First-principles data

In7Ag2LaCa2 (R-3m) by DFT-r2SCAN → density of states within about 0.4 eV of the Fermi level 0.403 states/eV per atom
ZnPb3Se2Te2 (Pmm2) by r²SCANh → volume 31 Å³ per atom
lead orthogermanate (I4/mmm) by DFT-HSE06 → volume 14 Å³ per atom
elpasolite YKRb2F6 (Fm-3m) by DFT-r2SCAN → median energy of the optical transitions 16.77 eV
C3BrN (P21/m), at 2 GPa by r²SCAN+D3(BJ) → hole mass (harmonic mean over directions) 1.139 m_e
MoW6 (C2/m), at 3 GPa by WC → volume 16 Å³ per atom
ZnTi2O (Cmcm) by DFT-r2SCAN → density of states within about 0.2 eV of the Fermi level 0.680 states/eV per atom
MoO2 (Pa-3), on the lattice of RuO2 by DFT-HSE06 → density of states within about 0.4 eV of the Fermi level 0.127 states/eV per atom, spin polarisation near the Fermi level 99.71 %, largest spin moment on one atom 1.893 μB